DFT results

Formula & System & Functional & Remark & Result \\
\hline
amorphous In-Ga oxide (In:Ga = 1:1) & O atom (bonded to 2 In and 1 Ga; 2.98 Å from the defect) at an O vacancy with one H 3.0 Å away (charge +1; as H on metal; the missing O was bonded to 2 In and 2 Ga; the metals nearest to the vacant site are In at 2.2 Å, Ga at 2.4 Å, Ga at 2.4 Å, In at 2.8 Å and Ga at 3.4 Å) & r2SCAN & not checked against measurements; a learned potential made the glass; without the cell's charged background, about 0.2 eV higher per unit of positive charge; with the core hole its sign may differ & initial-state O 1s binding energy relative to the average for oxygen in the defect-free film 0.08 eV; initial-state O 1s core-level binding energy shift relative to the same atom in the defect-free structure -0.02 eV \\
amorphous oxide with a metal composition of In:Ga:Zn = 2:1:3 & O atom (bonded to 1 In, 1 Ga and 2 Zn; 3.95 Å from the defect) at an O vacancy (charge +2; the missing O was bonded to 3 In and 1 Zn; nearest metals In at 2.1 Å, In at 2.4 Å, In at 2.7 Å, Zn at 2.8 Å and Zn at 3.4 Å) & r2SCAN & not checked against measurements; a learned potential made the glass; includes a lasting rearrangement of the glass; without the cell's charged background, about 0.2 eV higher per unit of positive charge; with the core hole its sign may differ & initial-state O 1s binding energy relative to the average for oxygen in the defect-free film 0.34 eV; initial-state O 1s core-level binding energy shift relative to the same atom in the defect-free structure 0.10 eV \\
amorphous In-Ga oxide (In:Ga = 2:1) & O atom (neighbours Ga at 1.90 Å (which has 4 O), In at 2.10 Å (5 O), In at 2.21 Å (5 O)), defect-free, quenched sample 3 & r2SCAN & not checked against measurements; a learned potential made the glass & initial-state O 1s binding energy relative to the average for oxygen in the defect-free film -0.20 eV \\
amorphous oxide with a metal composition of In:Ga:Zn = 2:1:2 & O atom (bonded to 2 In and 1 Ga; to 2 In, 1 Ga and 1 Zn without the defect; 3.07 Å from the defect) at interstitial H (charge -1; as H on metal; nearest metals Zn at 1.7 Å, Zn at 1.7 Å, In at 3.2 Å, In at 3.2 Å and Zn at 3.5 Å) & r2SCAN & not checked against measurements; a learned potential made the glass; usually not the lowest form at this charge; without the cell's charged background, about 0.2 eV higher per unit of positive charge; with the core hole its sign may differ & initial-state O 1s binding energy relative to the average for oxygen in the defect-free film -0.69 eV; initial-state O 1s core-level binding energy shift relative to the same atom in the defect-free structure -0.06 eV \\
amorphous In-Ga mixed oxide with a molar In-to-Ga ratio of 1:2 & O atom (bonded to 3 In and 1 Ga; 3.72 Å from the defect) at an O vacancy holding one H (charge +1; as H on metal; the missing O was bonded to 3 Ga; nearest metals Ga at 1.9 Å, Ga at 2.3 Å, Ga at 2.7 Å, Ga at 2.9 Å and Ga at 2.9 Å) & r2SCAN & not checked against measurements; a learned potential made the glass; without the cell's charged background, about 0.2 eV higher per unit of positive charge; with the core hole its sign may differ & initial-state O 1s binding energy relative to the average for oxygen in the defect-free film 0.04 eV; initial-state O 1s core-level binding energy shift relative to the same atom in the defect-free structure 0.00 eV \\
amorphous In-Ga-Zn oxide (In:Ga:Zn = 3:2:1) & O atom (bonded to 3 In and 1 Zn; 3.35 Å from the defect) at an O vacancy (charge 0; the missing O was bonded to 1 In, 1 Ga and 2 Zn; nearest metals Ga at 1.7 Å, Zn at 2.0 Å, In at 2.4 Å, Zn at 2.5 Å and Ga at 3.2 Å) & r2SCAN & not checked against measurements; a learned potential made the glass; with the core hole its sign may differ & initial-state O 1s binding energy relative to the average for oxygen in the defect-free film -0.19 eV; initial-state O 1s core-level binding energy shift relative to the same atom in the defect-free structure 0.09 eV \\
amorphous In-Ga-Zn oxide (In:Ga:Zn = 1:2:1) & O atom (bonded to 3 Ga; 2.88 Å from the defect) at an O vacancy holding one H (charge -1; as H on metal; the missing O was bonded to 1 In and 2 Ga; nearest metals Ga at 1.7 Å, Ga at 2.1 Å, Ga at 2.5 Å, In at 3.2 Å and In at 3.4 Å) & r2SCAN & not checked against measurements; a learned potential made the glass; metals trap two of the electrons, and in HSE06 such forms are almost never as stable as charge +1; includes a lasting rearrangement of the glass; without the cell's charged background, about 0.2 eV higher per unit of positive charge; with the core hole its sign may differ & initial-state O 1s binding energy relative to the average for oxygen in the defect-free film -0.02 eV; initial-state O 1s core-level binding energy shift relative to the same atom in the defect-free structure 0.03 eV \\
amorphous In-Zn oxide (In:Zn = 1:2) & O atom (neighbours Zn at 1.94 Å (which has 5 O), In at 2.10 Å (6 O), In at 2.14 Å (6 O), In at 2.28 Å (5 O)), defect-free, quenched sample 5 & r2SCAN & not checked against measurements; a learned potential made the glass & initial-state O 1s binding energy relative to the average for oxygen in the defect-free film -0.33 eV \\
amorphous oxide with a metal composition of In:Ga:Zn = 1:3:2 & O atom (bonded to 2 Ga and 1 Zn; 3.99 Å from the defect) at interstitial H (charge -1; as H on metal; nearest metals Zn at 1.6 Å, Ga at 1.9 Å, Ga at 2.7 Å, Zn at 2.7 Å and Zn at 3.6 Å) & r2SCAN & not checked against measurements; a learned potential made the glass; usually not the lowest form at this charge; without the cell's charged background, about 0.2 eV higher per unit of positive charge; with the core hole its sign may differ & initial-state O 1s binding energy relative to the average for oxygen in the defect-free film 0.21 eV; initial-state O 1s core-level binding energy shift relative to the same atom in the defect-free structure -0.09 eV \\
amorphous In-Ga-Zn oxide (In:Ga:Zn = 3:1:1) & O atom (bonded to 1 In, 1 Ga and 1 Zn; 2.67 Å from the defect) at an O vacancy (charge +2; the missing O was bonded to 2 In and 2 Zn; nearest metals In at 2.0 Å, In at 2.2 Å, Zn at 2.6 Å, Zn at 2.9 Å and Zn at 3.1 Å) & r2SCAN & not checked against measurements; a learned potential made the glass; includes a lasting rearrangement of the glass; without the cell's charged background, about 0.2 eV higher per unit of positive charge; with the core hole its sign may differ & initial-state O 1s binding energy relative to the average for oxygen in the defect-free film 0.40 eV; initial-state O 1s core-level binding energy shift relative to the same atom in the defect-free structure 0.38 eV \\
amorphous In-Ga oxide (In:Ga = 1:5) & O atom (bonded to 1 In and 2 Ga; 3.13 Å from the defect) at an O vacancy holding two H (charge 0; as two H on metals; the missing O was bonded to 1 In and 2 Ga; nearest metals Ga at 1.6 Å, Ga at 2.1 Å, In at 2.4 Å, Ga at 3.2 Å and Ga at 3.6 Å) & r2SCAN & not checked against measurements; a learned potential made the glass; with the core hole its sign may differ & initial-state O 1s binding energy relative to the average for oxygen in the defect-free film -0.01 eV; initial-state O 1s core-level binding energy shift relative to the same atom in the defect-free structure -0.09 eV \\
amorphous oxide with a metal composition of In:Ga:Zn = 1:3:6 & O atom (of a hydroxyl; neighbours Zn at 1.95 Å (which has 3 O), Zn at 2.00 Å (4 O), Zn at 2.22 Å (5 O); H at 0.976 Å; 0.98 Å from the defect) at interstitial H (charge -1; as a hydroxyl; nearest metals Zn at 2.4 Å, Ga at 2.4 Å, Zn at 2.5 Å, Zn at 2.6 Å and Ga at 2.6 Å) & r2SCAN & not checked against measurements; a learned potential made the glass; metals trap two of the electrons, and in HSE06 such forms are almost never as stable as charge +1; includes a lasting rearrangement of the glass; without the cell's charged background, about 0.2 eV higher per unit of positive charge; with the core hole its sign may differ & initial-state O 1s binding energy relative to the average for oxygen in the defect-free film 0.05 eV; initial-state O 1s core-level binding energy shift relative to the same atom in the defect-free structure 0.21 eV \\
amorphous Ga-Zn mixed oxide with a molar Ga-to-Zn ratio of 1:5 & O atom (bonded to 4 Zn; 3.11 Å from the defect) at an O vacancy holding two H (charge +2; as one H on metal and a hydroxyl; the missing O was bonded to 4 Zn; nearest metals Zn at 1.9 Å, Zn at 2.0 Å, Zn at 2.4 Å, Zn at 2.7 Å and Zn at 3.5 Å) & r2SCAN & not checked against measurements; a learned potential made the glass; without the cell's charged background, about 0.2 eV higher per unit of positive charge; with the core hole its sign may differ & initial-state O 1s binding energy relative to the average for oxygen in the defect-free film 0.29 eV; initial-state O 1s core-level binding energy shift relative to the same atom in the defect-free structure 0.37 eV \\
amorphous In-Ga-Zn oxide (In:Ga:Zn = 10:1:1) & O atom (bonded to 4 In; 3.37 Å from the defect) (the higher in shift of 2 such) at an O vacancy (charge +2; the missing O was bonded to 2 In and 1 Zn; nearest metals In at 2.4 Å, Zn at 2.5 Å, In at 2.6 Å, In at 3.3 Å and In at 3.6 Å) & r2SCAN & not checked against measurements; a learned potential made the glass; the structure isn't a minimum in HSE06; includes a lasting rearrangement of the glass; without the cell's charged background, about 0.2 eV higher per unit of positive charge; with the core hole its sign may differ & initial-state O 1s binding energy relative to the average for oxygen in the defect-free film 0.49 eV; initial-state O 1s core-level binding energy shift relative to the same atom in the defect-free structure 0.05 eV \\
amorphous Ga-Zn mixed oxide with a molar Ga-to-Zn ratio of 1:1 & O atom (bonded to 3 Ga; 2.82 Å from the defect) at interstitial H (charge -1; as a hydroxyl; nearest metals Ga at 2.3 Å, Zn at 2.4 Å, Zn at 2.6 Å, Zn at 2.7 Å and Zn at 2.9 Å) & r2SCAN & not checked against measurements; a learned potential made the glass; metals trap two of the electrons; without the cell's charged background, about 0.2 eV higher per unit of positive charge; with the core hole its sign may differ & initial-state O 1s binding energy relative to the average for oxygen in the defect-free film 0.54 eV; initial-state O 1s core-level binding energy shift relative to the same atom in the defect-free structure 0.06 eV \\
amorphous Ga-Zn mixed oxide with a molar Ga-to-Zn ratio of 1:2 & O atom (bonded to 1 Ga and 3 Zn; 2.99 Å from the defect) at an O vacancy (charge 0; the missing O was bonded to 1 Ga and 3 Zn; nearest metals Zn at 1.5 Å, Ga at 1.7 Å, Zn at 2.2 Å, Zn at 2.2 Å and Zn at 3.3 Å) & r2SCAN & not checked against measurements; a learned potential made the glass; with the core hole its sign may differ & initial-state O 1s binding energy relative to the average for oxygen in the defect-free film 0.33 eV; initial-state O 1s core-level binding energy shift relative to the same atom in the defect-free structure 0.17 eV \\
melt-quenched amorphous InGaZnO$_4$ (quench rate 3 K/ps) & O atom (bonded to 1 In and 2 Ga; 2.94 Å from the defect) at an O vacancy (charge +2; the missing O was bonded to 1 In, 1 Ga and 1 Zn; nearest metals In at 2.1 Å, Ga at 2.4 Å, Zn at 2.7 Å, Ga at 3.6 Å and Ga at 3.7 Å) & r2SCAN & not checked against measurements; a learned potential made the glass; includes a lasting rearrangement of the glass; without the cell's charged background, about 0.2 eV higher per unit of positive charge; with the core hole its sign may differ & initial-state O 1s binding energy relative to the average for oxygen in the defect-free film 1.30 eV; initial-state O 1s core-level binding energy shift relative to the same atom in the defect-free structure 0.81 eV \\
amorphous In-Ga mixed oxide with a molar In-to-Ga ratio of 3:1 & O atom (bonded to 3 In and 1 Ga; 3.01 Å from the defect) at an O vacancy (charge 0; the missing O was bonded to 2 In and 2 Ga; nearest metals Ga at 1.7 Å, In at 2.3 Å, Ga at 2.4 Å, In at 2.5 Å and Ga at 3.5 Å) & r2SCAN & not checked against measurements; a learned potential made the glass; the structure isn't a minimum in HSE06; it may ionize in a larger cell; with the core hole its sign may differ & initial-state O 1s binding energy relative to the average for oxygen in the defect-free film 0.15 eV; initial-state O 1s core-level binding energy shift relative to the same atom in the defect-free structure 0.18 eV \\
amorphous In-Zn mixed oxide with a molar In-to-Zn ratio of 1:1 & O atom (neighbours In at 2.03 Å (which has 5 O), In at 2.12 Å (5 O), In at 2.20 Å (6 O); 2.98 Å from the defect) at interstitial H (charge -1; as H on metal; nearest metals In at 1.8 Å, Zn at 2.6 Å, In at 3.1 Å, Zn at 3.1 Å and Zn at 3.1 Å) & r2SCAN & not checked against measurements; a learned potential made the glass; usually not the lowest form at this charge; without the cell's charged background, about 0.2 eV higher per unit of positive charge; with the core hole its sign may differ & initial-state O 1s binding energy relative to the average for oxygen in the defect-free film -0.64 eV; initial-state O 1s core-level binding energy shift relative to the same atom in the defect-free structure -0.62 eV \\
amorphous In$_2$O$_3$ & O atom (bonded to 4 In; 3.66 Å from the defect) at two interstitial H from a split H2 (charge 0; as one H on metal and a hydroxyl; the metals nearest to either H are In at 1.7 Å, In at 2.7 Å, In at 2.8 Å, In at 2.9 Å and In at 3.2 Å) & r2SCAN & not checked against measurements; a learned potential made the glass; includes a lasting rearrangement of the glass; with the core hole its sign may differ & initial-state O 1s binding energy relative to the average for oxygen in the defect-free film 0.42 eV; initial-state O 1s core-level binding energy shift relative to the same atom in the defect-free structure 0.06 eV \\
amorphous In-Zn oxide (In:Zn = 1:3) & O atom (bonded to 2 In and 2 Zn; 2.45 Å from the defect) at an O vacancy with one H 4.1 Å away (charge -1; as H on metal; the missing O was bonded to 1 In and 3 Zn; the metals nearest to the vacant site are In at 1.4 Å, Zn at 1.8 Å, Zn at 2.1 Å, Zn at 2.7 Å and Zn at 3.3 Å) & r2SCAN & not checked against measurements; a learned potential made the glass; it may ionize in a larger cell; metals trap two of the electrons, and in HSE06 such forms are almost never as stable as charge +1; without the cell's charged background, about 0.2 eV higher per unit of positive charge; with the core hole its sign may differ & initial-state O 1s binding energy relative to the average for oxygen in the defect-free film -0.03 eV; initial-state O 1s core-level binding energy shift relative to the same atom in the defect-free structure -0.40 eV \\
amorphous oxide with a metal composition of In:Ga:Zn = 4:1:1 & O atom (bonded to 2 In, 1 Ga and 1 Zn; 3.04 Å from the defect) at an O vacancy with one H 3.6 Å away (charge -1; as H on metal; the missing O was bonded to 2 In, 1 Ga and 1 Zn; the metals nearest to the vacant site are Zn at 1.8 Å, In at 1.8 Å, Zn at 2.5 Å, In at 2.7 Å and In at 3.5 Å) & r2SCAN & not checked against measurements; a learned potential made the glass; it may ionize in a larger cell; metals trap two of the electrons, and in HSE06 such forms are almost never as stable as charge +1; without the cell's charged background, about 0.2 eV higher per unit of positive charge; with the core hole its sign may differ & initial-state O 1s binding energy relative to the average for oxygen in the defect-free film 0.49 eV; initial-state O 1s core-level binding energy shift relative to the same atom in the defect-free structure 0.22 eV \\
amorphous Ga-Zn mixed oxide with a molar Ga-to-Zn ratio of 2:1 & O atom (bonded to 2 Ga and 1 Zn; 3.13 Å from the defect) at an O vacancy (charge +2; the missing O was bonded to 2 Ga and 1 Zn; nearest metals Ga at 2.1 Å, Zn at 2.1 Å, Ga at 2.5 Å, Zn at 2.8 Å and Ga at 3.1 Å) & r2SCAN & not checked against measurements; a learned potential made the glass; includes a lasting rearrangement of the glass; without the cell's charged background, about 0.2 eV higher per unit of positive charge; with the core hole its sign may differ & initial-state O 1s binding energy relative to the average for oxygen in the defect-free film 0.11 eV; initial-state O 1s core-level binding energy shift relative to the same atom in the defect-free structure 0.08 eV \\
amorphous In-Ga-Zn oxide (In:Ga:Zn = 2:1:1) & O atom (bonded to 1 In, 1 Ga and 1 Zn; 2.80 Å from the defect) at an O vacancy holding one H (charge +1; as H on metal; the missing O was bonded to 1 In and 2 Ga; nearest metals Ga at 1.7 Å, Ga at 2.2 Å, In at 2.3 Å, In at 3.0 Å and Zn at 3.4 Å) & r2SCAN & not checked against measurements; a learned potential made the glass; without the cell's charged background, about 0.2 eV higher per unit of positive charge; with the core hole its sign may differ & initial-state O 1s binding energy relative to the average for oxygen in the defect-free film 0.18 eV; initial-state O 1s core-level binding energy shift relative to the same atom in the defect-free structure 0.25 eV \\
amorphous Ga-Zn mixed oxide with a molar Ga-to-Zn ratio of 5:1 & O atom (bonded to 3 Ga; 3.59 Å from the defect) at interstitial H (charge -1; as a hydroxyl; nearest metals Ga at 2.4 Å, Ga at 2.5 Å, Zn at 2.8 Å, Ga at 2.9 Å and Ga at 3.0 Å) & r2SCAN & not checked against measurements; a learned potential made the glass; metals trap two of the electrons; includes a lasting rearrangement of the glass; without the cell's charged background, about 0.2 eV higher per unit of positive charge; with the core hole its sign may differ & initial-state O 1s binding energy relative to the average for oxygen in the defect-free film 0.28 eV; initial-state O 1s core-level binding energy shift relative to the same atom in the defect-free structure -0.67 eV \\
amorphous oxide with a metal composition of In:Ga:Zn = 1:4:1 & O atom (bonded to 1 In and 2 Ga; 2.93 Å from the defect) at an O vacancy (charge 0; the missing O was bonded to 1 In, 2 Ga and 1 Zn; nearest metals Ga at 1.5 Å, Zn at 1.7 Å, Ga at 2.3 Å, In at 2.3 Å and Ga at 3.5 Å) & r2SCAN & not checked against measurements; a learned potential made the glass; with the core hole its sign may differ & initial-state O 1s binding energy relative to the average for oxygen in the defect-free film 0.11 eV; initial-state O 1s core-level binding energy shift relative to the same atom in the defect-free structure 0.07 eV \\
amorphous Ga$_2$O$_3$ & O atom (bonded to 3 Ga; 2.83 Å from the defect) at an O vacancy with one H 2.9 Å away (charge -1; as H on metal; the missing O was bonded to 3 Ga; the metals nearest to the vacant site are Ga at 1.3 Å, Ga at 1.6 Å, Ga at 2.6 Å, Ga at 3.5 Å and Ga at 3.5 Å) & r2SCAN & not checked against measurements; a learned potential made the glass; metals trap two of the electrons; without the cell's charged background, about 0.2 eV higher per unit of positive charge; with the core hole its sign may differ & initial-state O 1s binding energy relative to the average for oxygen in the defect-free film -0.85 eV; initial-state O 1s core-level binding energy shift relative to the same atom in the defect-free structure -0.41 eV \\
amorphous In-Zn oxide (In:Zn = 1:5) & O atom (bonded to 1 In and 3 Zn; 3.15 Å from the defect) at an O vacancy with one H 2.6 Å away (charge +1; as H on metal; the missing O was bonded to 1 In and 3 Zn; the metals nearest to the vacant site are Zn at 2.4 Å, Zn at 2.6 Å, Zn at 2.7 Å, In at 2.9 Å and Zn at 3.1 Å) & r2SCAN & not checked against measurements; a learned potential made the glass; includes a lasting rearrangement of the glass; without the cell's charged background, about 0.2 eV higher per unit of positive charge; with the core hole its sign may differ & initial-state O 1s binding energy relative to the average for oxygen in the defect-free film 0.11 eV; initial-state O 1s core-level binding energy shift relative to the same atom in the defect-free structure 0.50 eV \\
amorphous In-Zn mixed oxide with a molar In-to-Zn ratio of 2:1 & O atom (bonded to 2 In and 2 Zn; 2.78 Å from the defect) at an O vacancy with one H 3.3 Å away (charge -1; as H on metal; the missing O was bonded to 3 In and 1 Zn; the metals nearest to the vacant site are In at 1.8 Å, In at 1.9 Å, In at 2.0 Å, In at 3.4 Å and In at 3.5 Å) & r2SCAN & not checked against measurements; a learned potential made the glass; metals trap two of the electrons, and in HSE06 such forms are almost never as stable as charge +1; without the cell's charged background, about 0.2 eV higher per unit of positive charge; with the core hole its sign may differ & initial-state O 1s binding energy relative to the average for oxygen in the defect-free film 0.15 eV; initial-state O 1s core-level binding energy shift relative to the same atom in the defect-free structure 0.27 eV \\
amorphous In-Ga-Zn oxide (In:Ga:Zn = 2:3:1) & O atom (bonded to 2 In, 1 Ga and 1 Zn; 3.02 Å from the defect) at interstitial H (charge -1; as a hydroxyl; nearest metals Ga at 2.5 Å, In at 2.7 Å, Ga at 2.9 Å, In at 2.9 Å and Ga at 3.1 Å) & r2SCAN & not checked against measurements; a learned potential made the glass; metals trap two of the electrons, and in HSE06 such forms are almost never as stable as charge +1; without the cell's charged background, about 0.2 eV higher per unit of positive charge; with the core hole its sign may differ & initial-state O 1s binding energy relative to the average for oxygen in the defect-free film -0.23 eV; initial-state O 1s core-level binding energy shift relative to the same atom in the defect-free structure -0.06 eV \\
amorphous oxide with a metal composition of In:Ga:Zn = 1:1:2 & O atom (bonded to 1 Ga and 3 Zn; to 2 Ga and 1 Zn without the defect; 2.22 Å from the defect) at an O vacancy with one H 3.7 Å away (charge -1; as H on metal; the missing O was bonded to 2 Ga and 1 Zn; the metals nearest to the vacant site are Zn at 1.4 Å, In at 1.9 Å, Zn at 2.3 Å, Ga at 3.0 Å and Zn at 3.3 Å) & r2SCAN & not checked against measurements; a learned potential made the glass; metals trap two of the electrons, and in HSE06 such forms are almost never as stable as charge +1; without the cell's charged background, about 0.2 eV higher per unit of positive charge; with the core hole its sign may differ & initial-state O 1s binding energy relative to the average for oxygen in the defect-free film -0.01 eV; initial-state O 1s core-level binding energy shift relative to the same atom in the defect-free structure -0.15 eV \\